compound, case, method, remark, result
CF3C(O)O on Ir(111) with 5.8 preadsorbed O atoms per nm², surface cell area 1.03 nm², r2SCAN+rVV10//rev-vdW-DF2, the same calculation in rev-vdW-DF2 missed its lab check on clean surfaces, "E_f (vs. H2O(g), CH4(g), HF(g), H2(g)) 3.90 eV; ΔE_ads relative to the clean surface (positive = weaker adsorption) 0.05 eV"
COOH adsorbed on Rh(211) precovered with 1.7 (MeCp) per nm², 1.78 nm² cell, rev-vdW-DF2, this method missed its lab check on clean surfaces; the layer has a lower arrangement that the search missed, "formation energy referenced to gas-phase H2O, CH4 and H2 0.82 eV"
HCO adsorbed on Ru(10-15) precovered with 5.9 C2H5 per nm², 1.35 nm² cell, rev-vdW-DF2, "this method missed its lab check on clean surfaces; the layer rearranges into a higher form than its reference, and a lower one may exist; the layer has a lower arrangement that the search missed; the search may have missed a lower arrangement of the layer", "formation energy referenced to gas-phase CH4, H2O and H2 1.18 eV; ΔE_ads relative to the clean surface (positive = weaker adsorption) 0.54 eV"